Calculated properties

1. CdMg₃Te₄ (P4̄3m), H interstitial, alloy with ordered site occupancies: DD-RSH-CAM closest hydrogen–tellurium distance, charge state +1 1.68 Å, closest hydrogen–magnesium distance, charge state -1 2.04 Å
2. cubic cadmium(II) telluride, H interstitial: r²SCAN+rVV10 closest hydrogen–tellurium distance, charge state +1 1.68 Å, closest hydrogen–cadmium distance, charge state -1 1.94 Å